First-principles data

CdAl2, (100) film, about 7 Å thick ({110} on the underlying cubic axes) by DFT (PBEsol) → work function φ 4.06 eV